We ran DFT (r2SCAN) on an adsorbed Rh atom on Al/Rh-terminated RhAl(211) (CsCl type) (ideal cut) (remark: not checked against measurements; a lower path may exist; uses lower magnetic states in which it wasn't relaxed; this ideal face wouldn't be stable in equilibrium) and found that its jump attempt frequency across [01-1] in Vineyard's harmonic transition state theory is 79 THz and its modulus of the imaginary normal-mode frequency at the saddle-point configuration, across [01-1] is 1.8 THz.

We ran DFT (r2SCAN) on the N<sub>C</sub>–O<sub>i</sub> complex in 4H-SiC (4H polytype, charge -1, on the C site with 4 Si at 1.89 Å) (remark: such values missed their lab check) and found that its C 1s BE(defective) − BE(pristine), initial state only, 2-atom mean for the lower-valued of 2 kinds of site at 2.7 Å from the defect centre is -1.14 eV, its mean C 1s BE shift vs. defect-free bulk in the initial-state approximation (2 atoms 2.7 Å from the defect centre, higher-valued of 2 groups at this distance) is -0.59 eV, its initial-state C 1s core-level shift ΔE<sub>B</sub> with respect to the perfect crystal for the atom at 3.6 Å from the defect centre is -0.61 eV, its initial-state C 1s core-level shift ΔE<sub>B</sub> with respect to the perfect crystal for the atom at 3.8 Å from the defect centre is -0.32 eV and its initial-state C 1s core-level shift ΔE<sub>B</sub> with respect to the perfect crystal for the atom at 4.6 Å from the defect centre is -0.60 eV.

When the reaction C3H9Si* + H2 → C3H10Si + H* at a full inhibitor layer of hexamethyldisilazane (bound by SiMe3(NHSiMe3) + H* → SiC3H9* + SiC3H11N; 2.7 per nm²) on amorphous Al<sub>2</sub>O<sub>3</sub> surface with an OH density of 7.2 nm⁻² (1.11 nm² cell) is calculated with rev-vdW-DF2//r²SCAN+rVV10 (remark: r2SCAN+rVV10 missed its lab check on layers' densities and losses; one patch of a glass that a learned potential made; the slab has a lower form), the ΔE‡ (from the adsorbed state) is 2.18 eV, the E<sub>TS</sub> relative to the separated reactants is 2.13 eV, the ΔE<sub>r</sub> for forming the adsorbed products from the non-interacting reactants is 1.00 eV, the ΔE, separated reactants → separated products is 1.25 eV and the reaction energy for desorption of the gaseous product is 0.25 eV.

When the reaction [C4H9O3P]H* + RuO4 → [C4H9O3P]ORuO2(OH)* at a full inhibitor layer of butylphosphonic acid (bound by BuPO3H2 + OH* → PC4H10O3* + H2O; 3.4 per nm²) on amorphous SiO2 with 4.1 OH per nm² (1.45 nm² cell, gas at 10 Pa) is calculated with transition-state theory on rev-vdW-DF2//r²SCAN+rVV10 (remark: not checked against measurements; one patch of a glass that a learned potential made; the slab has a lower form; with estimated vibrations), the log10 of the net rate per site in s⁻¹ at 150 °C, for this reaction in the absence of competing ones is -6.3, the log10 of the net rate per site in s⁻¹ at 250 °C, for this reaction in the absence of competing ones is -5.0 and the log10 of the net rate per site in s⁻¹ at 350 °C, for this reaction in the absence of competing ones is -5.0.

We ran hybrid DFT (HSE06) on the V<sub>Ge</sub> defect in zinc-blende SiGe (an ordered alloy, charge -3, spin 1/2, about C2v symmetry, nucleus: Si with 3 Ge at 2.44 to 2.46 Å, 3.1 Å from the atom with the most spin, mean of 2 alike) (remark: a lower, rearranged state exists; the state is in doubt; rough, as it's sensitive to the k-mesh; the isotropic part lacks core polarization) and found that its ²⁹Si Fermi contact term is 26.5 MHz and its axial component b of the ²⁹Si hyperfine tensor (A∥ = a + 2b) is 0.23 MHz.

We ran rev-vdW-DF2 on an ordered monolayer of the carboxylic acid C9H18O2 (R-COOH → RCOO* + ½ H2, R = octyl) on adsorbate-free Ta(110) surface (3.72 molecules per nm², 2 per cell) (remark: this kind of calculation missed its lab check; a carboxylate has bent over, and binds through its carbon too) and found that its coating thickness t (highest atom of the surface before coating to highest atom of the monolayer, H ignored) is 9.1 Å.

We ran PBE0-D3(BJ)//ωB97X-D3(BJ) on the gas-phase dissociative ionization e⁻ + Si(allyl)F3 → Si(allyl)F2 + F⁺ + 2 e⁻ (remark: not checked against measurements) and found that its thermochemical reaction threshold ΔE(0 K) is 23.86 eV.

We ran DFT-PBEsol on an amorphous Al<sub>2</sub>O<sub>3</sub> layer between (001)-oriented TiN electrodes with an added O coverage of 5.2 nm⁻² (remark: one small model of the interface) and found that its Bader charge transfer to the electrode per interface area, in electrons gained is -4.81 per nm².

When the gas-phase reaction SnH2F2 → SnH2F + F is calculated with a collision-limit estimate on ωB97M-V//PBE0-D3(BJ) (remark: not checked against measurements), the log₁₀ of the upper-bound high-pressure-limit rate coefficient in s⁻¹ at 200 °C is -36.9, the log₁₀ of the upper-bound high-pressure-limit rate coefficient in s⁻¹ at 300 °C is -27.5 and the log₁₀ of the upper-bound high-pressure-limit rate coefficient in s⁻¹ at 400 °C is -20.9.

When an O vacancy with added 2 H near the interface of Si4O5N2 on Si(001) (0.3 Å into the amorphous Si4O5N2 from interface 1) is calculated with hybrid DFT (HSE06) (remark: one site in one model; one charge is only metastable; the passivant doesn't stay bonded at the defect; this method missed its lab check), the energy of the +2/0 charge transition level above the valence-band maximum of silicon is -0.65 eV and the energy of the +1/0 charge transition level above the valence-band maximum of silicon is -1.50 eV.

We ran DFT-PBEsol on HfO<sub>2</sub> (polar orthorhombic Pca2₁) doped with Ba on 3.12% of the cation sublattice and charge-balanced by vacancies on 1.56% of O sites ((111) film at 0% biaxial strain, one quasi-random Hf31BaO63 cell, uniform polarization reversal with the polar and spacer layers swapping roles) (remark: not checked against measurements) and found that its total energy change on polarization reversal with the dopant configuration frozen is 28.6 meV per formula unit and its ½ΔP on switching, c-axis component is 49.8 μC/cm2.

We ran transition-state theory on ωB97M(2)//PBE0-D3(BJ) on the gas-phase reaction Te(SiMe3)2 + H2O → Te(SiMe3)(OH) + SiHMe3 (remark: not checked against measurements; the barrier from the reactants' complex may be much higher) and found that its log10 of the pseudo-first-order rate constant in s⁻¹ at 100 Pa of co-reactant and 200 °C is -31.7, its log10 of the pseudo-first-order rate constant in s⁻¹ at 100 Pa of co-reactant and 300 °C is -25.6 and its log10 of the pseudo-first-order rate constant in s⁻¹ at 100 Pa of co-reactant and 400 °C is -21.4.